Calculated properties

Within PET-OMAD-S (machine-learned potential), tetragonal hafnium germanide Hf₃Ge₂ [No. 127] (at 10 GPa) is found to have a mean atomic volume of 17.1 Å3/atom.
monoclinic titanium selenide Ti₃Se₄ [No. 12] (at 4 GPa) was studied in TM (remark: doubtful), where its highest spin magnetic moment among all atomic sites equals 0.188 μB.
tetragonal bismuth iron scandium oxide Bi₂FeScO₆ [No. 123] (keeping the Bi₂FeAlO₆ lattice) was studied in DFT-LDA, where its electronic DOS in a window of about ±0.2 eV centered on the Fermi energy equals 0.415 states/eV per atom, its spin polarization near EF equals -78.53 % and its highest spin magnetic moment among all atomic sites equals 1.203 μB.
Within DFT (PBEsol), orthorhombic Mn-Ga-Al compound MnGaAl₃ [No. 74] is found to have a ΔHf of -0.14 eV/atom.